Calculated properties

Ga<sub>2</sub>NAs (space group P3m1) by DFT (PBEsol) → DOS near E<sub>F</sub> (about ±0.2 eV) 0.139 states/eV per atom
B2 cobalt aluminide by r2SCAN meta-GGA → DOS near E<sub>F</sub> (about ±0.2 eV) 0.344 states/eV per atom, average Fermi velocity 2.960 10⁵ m/s, shear modulus (VRH average) 133.6 GPa, VRH-averaged elastic modulus E 327.4 GPa, elastic stiffness coefficient c<sub>11</sub> 330.9 GPa, elastic stiffness coefficient c<sub>12</sub> 132.7 GPa; vs experimental value: Young's modulus 300 GPa (B2, 250 K)
PdNiTe<sub>4</sub> (space group P2/m) by MS2 → DOS near E<sub>F</sub> (about ±0.2 eV) 0.466 states/eV per atom
ordered Ta<sub>0.5</sub>Nb<sub>0.5</sub>STe (space group P3m1) by optB88-vdW → DOS near E<sub>F</sub> (about ±0.2 eV) 1.102 states/eV per atom
Au4Zn (space group R-3m) by DFT (PBE) → DOS near E<sub>F</sub> (about ±0.2 eV) 0.300 states/eV per atom
RuNiAl2 (space group P4/mmm) by PBEsol+SOC → DOS near E<sub>F</sub> (about ±0.2 eV) 0.355 states/eV per atom, average Fermi velocity 5.209 10⁵ m/s
ScBP<sub>2</sub> (space group P-3m1), at a pressure of 5 GPa by r2SCAN meta-GGA → DOS near E<sub>F</sub> (about ±0.2 eV) 0.235 states/eV per atom
WNbS4 (space group P-6m2) by DFT (PBE) → DOS near E<sub>F</sub> (about ±0.2 eV) 0.414 states/eV per atom
B<sub>2</sub>NP (space group P-3m1) by r2SCAN meta-GGA → DOS near E<sub>F</sub> (about ±0.2 eV) 0.270 states/eV per atom, average Fermi velocity 10.26 10⁵ m/s
LaZn<sub>2</sub> (space group P6/mmm) by DFT-LDA → DOS near E<sub>F</sub> (about ±0.2 eV) 0.750 states/eV per atom, average Fermi velocity 4.408 10⁵ m/s
MoAg (space group Cmmm), -2.4% biaxial strain parallel to (010) by DFT (PBE) → DOS near E<sub>F</sub> (about ±0.2 eV) 0.713 states/eV per atom, average Fermi velocity 5.710 10⁵ m/s
RuCoNiGe<sub>6</sub> (space group P3m1) by DFT (PBEsol) → DOS near E<sub>F</sub> (about ±0.2 eV) 0.497 states/eV per atom
HfMoN<sub>2</sub> (space group P-6m2), (11-20) in-plane biaxial strain of +1.5%, no out-of-plane cell relaxation by RPBE → DOS near E<sub>F</sub> (about ±0.2 eV) 0.655 states/eV per atom, strain energy per atom 9.224 meV/atom, mean in-plane stress σ<sub>∥</sub> (positive = tensile) 8.803 GPa
MnVAsP (space group P3m1), at a pressure of 4.5 GPa by optB86b-vdW → DOS near E<sub>F</sub> (about ±0.2 eV) 0.711 states/eV per atom, average Fermi velocity 2.263 10⁵ m/s, near-E<sub>F</sub> spin polarization 6.85 %, maximum site-projected spin moment 1.651 μ_B
Zr<sub>2</sub>NCl (space group P-6m2), -1.2% biaxial strain parallel to (0001) by MS2 → DOS near E<sub>F</sub> (about ±0.2 eV) 0.336 states/eV per atom, average Fermi velocity 4.341 10⁵ m/s
LuTbFe<sub>4</sub> (space group F-43m) by DFT (PBEsol) → DOS near E<sub>F</sub> (about ±0.2 eV) 1.853 states/eV per atom, near-E<sub>F</sub> spin polarization -53.28 %, maximum site-projected spin moment 6.104 μ_B
ordered Sn<sub>0.5</sub>Si<sub>1.5</sub>GeC (space group Cmm2) by PW91 → DOS near E<sub>F</sub> (about ±0.2 eV) 0.202 states/eV per atom
ordered Nb<sub>0.25</sub>Ta<sub>0.75</sub>P (space group Pm), uniaxial strain ε = -1.2% along [100] by DFT-LDA → DOS near E<sub>F</sub> (about ±0.2 eV) 0.375 states/eV per atom
BaHfS<sub>2</sub> (space group R3m) by DFT (PBEsol) → DOS near E<sub>F</sub> (about ±0.2 eV) 0.600 states/eV per atom, average Fermi velocity 1.973 10⁵ m/s
TiMo (space group Pm-3m) by DFT (PBE) → DOS near E<sub>F</sub> (about ±0.2 eV) 1.776 states/eV per atom, average Fermi velocity 4.095 10⁵ m/s
neodymium chromite (NdCrO<sub>3</sub>) (space group Pm-3m) by DFT (PBEsol) (remark: not the ground state) → DOS near E<sub>F</sub> (about ±0.2 eV) 1.567 states/eV per atom, near-E<sub>F</sub> spin polarization 98.83 %, maximum site-projected spin moment 3.099 μ_B; vs experimental value: NdCrO3 (Pnma): ordered moment 2.55 μB (for Cr, 4.2 K)
TaWS2Se2 (space group P-6m2) by r2SCAN meta-GGA → DOS near E<sub>F</sub> (about ±0.2 eV) 0.420 states/eV per atom
VNbTa<sub>2</sub>Si<sub>2</sub> (space group Amm2), at a pressure of 6 GPa by SCAN → DOS near E<sub>F</sub> (about ±0.2 eV) 0.491 states/eV per atom
Li<sub>2</sub>NF (space group P-6m2), at a pressure of 10 GPa by r²SCAN+D3(BJ) → DOS near E<sub>F</sub> (about ±0.2 eV) 0.095 states/eV per atom